PBEsol on rescaled r2SCAN geometries predicts that cleavage fracture on (111) planes in InP (F4̄3m, #216) (cut with steps, periodic cell with sides 8.35 and 8.35 Å and included angle 60°) (remark: not checked against measurements; may depend on the slab's thickness) has a relaxed cleavage energy (sum over both faces, most stable structure found in r2SCAN) of 1.668 J/m^2. r2SCAN+rVV10 gives one P atom on free-standing pristine monolayer 1H-MoS2 (at the transition state for passing through) a total spin magnetic moment of 1 μ_B. r2SCAN on HSE06 geometries gives calcium at the aluminum position complexed with silicon at the aluminum position in AlN (charge +1, spin 1/2, about C1 symmetry, nucleus: N with 4 Al at 1.86 to 1.91 Å, 2.79 Å from the atom with the most spin) (remark: in a test radical the isotropic part was over 25% off the all-electron value) an isotropic hyperfine parameter A_iso of ¹⁴N of 4.87 MHz and an axial part b of the ¹⁴N hyperfine interaction (A∥ = a_iso + 2b) of 3.87 MHz. r2SCAN-D4/SMD//B3LYP-D4 predicts that Ge–Si bond oxidation in Ge(OH)₂F-SiH₃ (SiGe model cluster) by aqueous HO₂⁻ (multistep oxidation in 1 M etchant with 3 extra explicit solvent waters) (remark: this method missed its lab check; no saddle was found, so a constrained structure stands in for it) has a relative Gibbs energy of TS1 (Ge-O formation, 25 °C, separated reactants taken as zero) of 3.9 kJ/mol. HISS predicts that B on Si's site with added H near the interface of SiO2 on Si(001) (model 3) (3.5 Å into the Si from interface 1) (remark: one site in one model; not checked against measurements) has a reaction energy ΔE for passivation with a reservoir of H₂ molecules (Fermi level in the middle of the silicon band gap, negative when exothermic) of -0.07 eV. DFT-r2SCAN predicts that silver in place of an nickel atom in amorphous Ni₅₀Zr₅₀ (average over sites) (remark: not checked against measurements; a learned potential made the glass; only 1 site gave a value; sites were chosen for an easy hop of the host's atom) has an energy gained on bringing a Ni vacancy from far away to a neighbouring site of -0.12 eV and a vacancy-mediated migration barrier into an adjacent Ni vacancy of 0.26 eV. HSE06 on r2SCAN geometries predicts that an O atom (bonded to 2 In and 1 Ga; 3.86 Å from the defect) at an O vacancy (charge +2; the missing O was bonded to 2 In and 1 Ga; nearest metals Ga at 2.1 Å, In at 2.3 Å, In at 3.2 Å, In at 3.2 Å and Zn at 4.0 Å) in low-density non-crystalline InGaZnO₄ (mass density 4.75 g/cm³) (remark: such values missed their lab check; a learned potential made the glass; includes a lasting rearrangement of the glass) has a ¹⁷O quadrupolar coupling constant C_Q of 4.05 MHz. RPBE//rev-vdW-DF2 gives loss of SiH₃ from adsorbed Si₃H₈, giving SiH₃SiH₂* and SiH₃*, on Si-terminated Mo₃Si(110) already carrying 3.7 PF₃ per nm² (slab area 1.35 × 10⁻¹⁴ cm² per cell) (remark: not checked against measurements; the layer rearranges into a higher form than its reference, and a lower one may exist) a ΔrE for separately adsorbed species of -0.64 eV. optB88-vdW//rev-vdW-DF2 gives the reaction Ir(PF3)* → Ir* + PF3* on Si-terminated IrSi(011) (axes b < a < c) precovered with 16.5 Si per nm² (1.57 nm² cell) (remark: the same calculation in rev-vdW-DF2 missed its lab check on clean surfaces' barriers; the surface itself rearranges; the layer rearranges into a higher form than its reference, and a lower one may exist; only an estimate, as no saddle converged) an intrinsic activation energy of the surface step, from the adsorbed reactant of 1.30 eV. PBE0-D3(BJ) on r2SCAN+rVV10 geometries gives the reaction Ca-O + H2 → Ca-H + H-O of one molecule with one Ca-O bond in non-crystalline CaMgSi₂O₆ (one 2.36-Å bond chosen as typical, the Ca under attack bonded to 6 O, the departing O to 1 Si, 1 Mg and 1 Ca at 104° and 129° to that bond) (remark: a learned potential made the glass; the attacked bond doesn't fully break) a calculated electronic gap of the cell at k = 0 in the transition state (TS) of 4.96 eV and a calculated zone-centre energy gap of the cell at the product geometry of 5.24 eV. DFT-r2SCAN gives Ca migration by the vacancy mechanism in TaN (P-6m2) (on Ta's site, paired with a vacancy of Ta) (remark: not checked against measurements; a structure wasn't relaxed in its final electronic state) a vacancy–solute binding energy, positive for attraction of 0.99 eV. HSE06 ΔSCF on r2SCAN geometries gives an O atom (neighbours Zn at 1.89 Å (which has 3 O), Zn at 1.95 Å (5 O), Zn at 1.98 Å (5 O); 3.06 Å from the defect) at interstitial H (charge -1; as H on metal; nearest metals Zn at 1.6 Å, Zn at 1.6 Å, Ga at 3.0 Å, Zn at 3.5 Å and Zn at 3.6 Å) in amorphous oxide of Ga and Zn in the atomic ratio 1:2 (remark: not checked against measurements; a learned potential made the glass; usually not the lowest form at this charge; includes a lasting rearrangement of the glass; without the cell's charged background, about 0.2 eV higher per unit of positive charge) a ΔBE(O 1s) relative to the O mean in the defect-free film of -1.06 eV. PBEsol + harmonic transition-state theory on rescaled r2SCAN geometries and vibrations predicts that diffusion of interstitial carbon in CoTi (Pm3̄m, #221) (remark: not checked against measurements; run without spin, though r2SCAN and PBEsol would make the crystal ferromagnetic; the whole cell distorts at a saddle, so it may depend much on the cell's size; reaching this path from the most stable site may cost more) has a base-10 logarithm of the diffusivity D (m²/s) at 100 °C of -28.3, a base-10 logarithm of the diffusivity D (m²/s) at 400 °C of -18.1, a base-10 logarithm of the diffusivity D (m²/s) at 800 °C of -13.3, an effective activation energy of diffusivity, −kB d(ln D)/d(1/T), at 400 °C of 1.70 eV and a log10 of the diffusion pre-exponential factor D0 (m²/s) at 400 °C of -5.3. PW6B95-D3(BJ)//ωB97X-D3(BJ) predicts that the gas-phase reaction RuCp2 + Si(OH)(OSiH3)3 → RuCp(OH) + Si(OSiH3)3(cyclo[CHCHCHCHCH]) (second reactant: a molecular model of a lone silanol; surface modeled: silica) (remark: not checked against measurements; another of the model's groups binds in the highest saddle, which may lie too low) has a 298 K enthalpy of the transition structure for elementary step 1 of 2 on the singlet PES relative to infinitely separated reactants of 211.7 kJ/mol. DFT-r2SCAN predicts that V_O in a-In-Sn-Zn-O (In:Sn:Zn = 4:1:1) (remark: a learned potential made the glass; not checked against measurements; the RPA puts such levels lower in energy; some of its traps are shallow in r2SCAN, and may ionise in a larger cell; leaves out sites that trap nothing; at some sites another trap is over 1 eV lower) has a standard deviation of the ε(+2/0) transition level across defect sites of 0.43 eV, a standard deviation of the (+2/0) charge transition level over sites, after any downhill hop in each charge state of 0.39 eV and a site-to-site standard deviation of the ε(+2/0) charge-transition level, both charge states at the same site of 0.29 eV. r2SCAN+rVV10 predicts that octafluorocyclobutane adsorbed on bare Pd(111) (non-dissociative adsorption, θ = 0.95 nm⁻²) (remark: this method missed its lab check) has an adsorption energy (negative if bound) of -0.48 eV.